According to r²SCAN+SOC, the RhPt2Pd8 (001) surface in No. 12 (11.8 Å thick film) has a density of states within about 0.2 eV of the Fermi level of 1.805 states/eV per atom. According to EAM (force field), Ti3MoAl2 in No. 164 has a volume of 18 Å³ per atom. At the PBEsol level, ScTlGeCl6 in P312 shows a bulk modulus of 19 GPa. At the r2SCAN level, the RhNi4 (101) surface in No. 139 (10.0 Å thick film) shows a work function of 4.4 eV. According to BLYP, a (100) film of SrMgAg5 (about 7 Å thick, with Cu for the outermost Ag) has a work function of 3.4 eV. According to r2SCAN, Y3NiIn3Si2 in No. 157 has a lattice constant a of 7.200 Å and a lattice constant c of 4.225 Å. According to HISS+SOC, the BaMg2As2 (100) surface in No. 139 (12.9 Å thick film) has a computed smallest direct gap of 1.088 eV. At the WC level, Co_Ti (site 5 of 6) in Magnéli phase Ti5O9 (1 out of 10) shows a density of states within about 0.4 eV of the Fermi level of 0.397 states/eV per atom, a spin polarisation near the Fermi level of -18.96 %, a net spin moment of the cell of 2.737 μB and a largest spin moment on one atom of 2.146 μB. At the r²SCAN+D3(BJ) level, a 2D form of SnTeS4 in No. 31 (1 layer thick) shows an electron affinity of 5.1 eV. According to HSE06, the (001) surface of KAgF3 in Pnma (12.0 Å film) (remark: doubtful: it includes the strain energy of another functional's geometry) has a surface energy of 0.1 J/m². According to r²SCAN+SOC, BaPdAgSb2 in No. 67 has a density of states within about 0.4 eV of the Fermi level of 0.362 states/eV per atom. At the HSE06 level, the BaCa3Ge2 (110) surface in No. 26 (8.6 Å thick film) shows an ionization potential of 2.5 eV. At the r2SCAN level, the (10-10) surface of Nb2RhAl3 in P63/mmc (13.5 Å film) shows a mean distance to the nearest neighbour of 2.600 Å, a distance between the film's outermost nuclei of 12.15 Å and a shortest distance between two atoms of 2.463 Å. At the PBEsol level, Hf_Ti (site 1 of 2) in Ti6NbMoC4 in No. 160 (1 out of 12) shows a density of states within about 0.4 eV of the Fermi level of 0.719 states/eV per atom. According to HSE06+D3(BJ), Bi_Te (next to 3 In) in In3GaTeSe3 in No. 8 (1 out of 6) (remark: doubtful: it includes the strain energy of another functional's geometry) has a substitution energy of 1.5 eV. According to PET-OMat-S (machine-learned potential), CaAg2Sn in No. 59 (remark: doubtful: it relaxed to a cell whose proportions differ from the given one's by over 8%) has a formation energy of -0.4 eV per atom. According to HSEsol, the Sr2SnS3 (001) surface in No. 15 (15.9 Å thick film) has a computed band gap of 2.5 eV. At the HSE06 level, the LaPtPdAl2 (100) surface in No. 129 (8.7 Å thick film) shows a computed band gap of 0.0 eV. At the AM05 level, Sr4BiTe2Br in I4/mmm shows a hole mass (harmonic mean over directions) of 0.416 m_e. At the PET-OMat-S (machine-learned potential) level, Pb substituting for Al in TiAuAl in F-43m (1 in 8) shows a substitution energy of 1.2 eV. According to LDA, Cu_Si in orthorhombic BeSiN2 in No. 33 (1 out of 8) (remark: doubtful: it includes the strain energy of another functional's geometry) has a substitution energy of 8.0 eV. According to HSE06, the CaGeO3 (001) surface in No. 15 (5.4 Å thick film) has an ionization potential of 6.9 eV. According to PBEsol, MgScRhPd in No. 216 has a formation energy of -0.8 eV per atom. At the PET-OMAD-S (machine-learned potential) level, In_Pd in high-pressure cubic PdF2 (1 out of 8) shows a substitution energy of -3.8 eV.